crystal	symmetry	theory	average distance from Mo to its 8 nearest neighbors [Å]
Ta-Mo-W compound TaMo4W	Amm2	r2SCAN meta-GGA	2.748